DFT results

Crystal	Space group	Case	Method	Remark	Result
zincblende Si0.5Ge0.5	-	N-for-Si substitution, an ordered alloy, charge 0, spin 1/2, about Td symmetry, nucleus: Ge with 4 Si at 2.40 to 2.41 Å, 8.05 Å from the atom with the most spin, mean of 12 alike	r²SCAN on HSE06 geometries	rough, as it's sensitive to the k-mesh; the isotropic part lacks core polarization	isotropic ⁷³Ge hyperfine constant -4.54 MHz; ⁷³Ge axial hyperfine parameter b (defined by A∥ = a + 2b) -0.11 MHz
reaction (Cp)* → cyclo[CCHCHCHCH]* + H* on Si-terminated C54-TiSi2(111)	-	-	optB88-vdW//rev-vdW-DF2	not checked against measurements; the surface itself rearranges	reaction energy with each species adsorbed separately 0.19 eV
monoclinic ZrO2	-	interstitial Zn	DD-RSH-CAM	a further charge may be stable; a lower state may be missing; this method missed its lab check	maximum stable charge state 2 e; lowest value of q among the stable charge states 0.00 e
unpassivated clean InAs(110) surface	-	reaction Be (adatom) + In (top layer) → Be (top layer) + In (adatom) (an adatom's exchange into the top layer), A = 1.57 nm² per surface cell	ωB97M-V//r²SCAN+rVV10	not checked against measurements	activation energy 0.48 eV; energy barrier of the reverse step 1.71 eV
amorphous Ga-Zn oxide (Ga:Zn = 1:5)	-	Zn atom (bonded to 4 O; 3.81 Å from the defect) at an O vacancy holding one H (charge +1; as H on metal; the missing O was bonded to 1 Ga and 3 Zn; nearest metals Zn at 1.5 Å, Zn at 2.1 Å, Zn at 2.1 Å, Ga at 2.4 Å and Zn at 3.4 Å)	r2SCAN	not checked against measurements; a learned potential made the glass; without the cell's charged background, about 0.2 eV higher per unit of positive charge; with the core hole its sign may differ	ΔEB(Zn 1s, initial state) with respect to the pristine-film Zn average -0.22 eV; ΔEB(Zn 1s, initial state) with respect to the same site in the defect-free cell 0.03 eV
ligand-loss step Al(CH3CH(CH2)CH3)3F(ad) → Al(CH3CH(CH2)CH3)2F(ad) + CH3CH(CH2)CH3(ad) on the Al-terminated RuAl(100) slab	-	-	rev-vdW-DF2	this method missed its lab check; only an estimate, as no saddle converged	activation energy from the adsorbed reactant 0.94 eV
Pd2Si	P-62m, hexagonal	palladium-on-silicon-site plus silicon monovacancy pair	PBEsol	the same calculation in r2SCAN missed its lab check on diffusion in compounds; a lower path may exist; may not be converged with the cell's size; the crystal distorts easily, so it may depend on the cell	basal-plane migration energy 1.97 eV; basal-plane diffusion activation energy Q, E_f + Em, stoichiometric composition at 300 °C 5.35 eV
the gas-phase protolysis MoOCl4 + HI → MoOCl3I + HCl	-	-	r²SCAN-D4//ωB97X-D3(BJ)	the same calculation in ωB97M-V missed its lab check on transition metals' reaction enthalpies	ΔrH(298 K) 2.5 kJ mol⁻¹
wet chemical oxidation of the Si-Si bond in silicon (cluster model SiHF2-SiH3) by aqueous HO2⁻	-	3 additional explicit water molecules, 1 M etchant, stepwise oxidation	PBE0-D3(BJ)/SMD//B3LYP-D4	this method missed its lab check; the vibrations don't confirm a saddle	Gibbs energy of the third transition state relative to the separated reactants (Si-O forms and Si-O breaks, 25 °C) 19.0 kJ/mol
Pca2₁ HfO2 with 12.5% La on cation sites, compensated by vacancies on 3.12% of O sites	-	film orientation (111), biaxial strain 0%, alloy model: one Hf28La4O62 SQS, domain state: single, tensor axes: 1 = long axis, 3 = P direction from the fluorite reference	PBEsol	not checked against measurements	e33 piezoelectric coefficient -0.27 C m⁻²; e31 piezoelectric coefficient -0.83 C m⁻²; e32 piezoelectric coefficient -1.00 C m⁻²; e15 piezoelectric coefficient 0.00 C m⁻²; e24 piezoelectric coefficient 0.64 C m⁻²
low quartz (SiO2)	-	pair made of a B-for-Si substitution and interstitial Cu, charge +1, spin 1/2, about C1 symmetry, nucleus: Si with 4 O at 1.58 to 1.65 Å, 2.78 Å from the atom with the most spin	HSE06	-	net spin within the atom's Voronoi cell 0.001 electrons
monoclinic HfO2	-	Ti-for-Hf substitution, most stable geometry for each charge state	HSE06	the supercell may bias an open shell's anisotropy; not checked against measurements	minimum eigenvalue of the elastic dipole tensor P(q = +1), electron chemical potential at the VBM (positive for a defect that expands the host) -10.9 eV; intermediate principal value of the elastic dipole tensor (positive = expansive) for charge state +1, Fermi level at the VBM -5.4 eV; highest elastic dipole principal value for the defect with charge +1, Fermi level at the top of the valence band (expansion positive) -4.2 eV
bare W(110) surface	-	surface W atom (bonded to 10 W, and to S of the adsorbate; 0.1 Å above the adsorbate-free surface's top heavy atom; one of 2 alike) beside intact adsorbed EtSH, 0.88 nm⁻² coverage	PBEsol ΔSCF on r²SCAN+rVV10 geometries	its lab check passed, but had no case like this; at best metastable, as a reacted form is lower	Fermi-referenced W 4f7/2 XPS binding energy calibrated to a single measured peak 31.21 eV; W 4f7/2 core-level shift with respect to the substrate line -0.18 eV
otherwise H-covered Ge(110)	-	reaction Cl* + H* → HCl(g) (recombinative desorption) at two bonded surface atoms (Ge-Cl and Sn-H), 1.36 nm² cell	rev-vdW-DF2//r²SCAN+rVV10	r2SCAN+rVV10 missed its lab check on barriers	activation energy 1.51 eV; activation energy of the reverse reaction starting from the adsorbed products 0.43 eV
amorphous In-Ga-Zn-O (In:Ga:Zn = 10:1:1)	-	Ga atom (neighbours O at 1.83, 1.84, 1.85 and 1.88 Å; nearest metal In at 3.20 Å), melt-quench model no. 4, without defects	r²SCAN ΔSCF	not checked against measurements; a learned potential made the glass	XPS chemical shift ΔEb of the Ga 2p level relative to its mean in the defect-free film 0.32 eV
clean Ge(001)-2×1 with +1.5% in-plane biaxial strain	-	reaction Si2H6(g) → SiH3* + SiH3* (dissociative adsorption; the two halves go to facing atoms of two dimer rows) at whichever two nearby dimer atoms give the lowest path (bare Ge and bare Ge), A = 2.64 nm² per surface cell	transition-state theory on r²SCAN+rVV10	this method missed its lab check on barriers; a lower path may exist	common logarithm of the barrier-crossing frequency per free site, in s⁻¹, from the gas at 1 Torr and 300 °C -2.7; common logarithm of the barrier-crossing frequency per free site, in s⁻¹, from the gas at 1 Torr and 400 °C -2.1; common logarithm of the barrier-crossing frequency per free site, in s⁻¹, from the gas at 1 Torr and 500 °C -1.7; log10 of the rate constant in s⁻¹ from the adsorbed state at 300 °C 3.8; log10 of the rate constant in s⁻¹ from the adsorbed state at 400 °C 5.0; log10 of the rate constant in s⁻¹ from the adsorbed state at 500 °C 5.9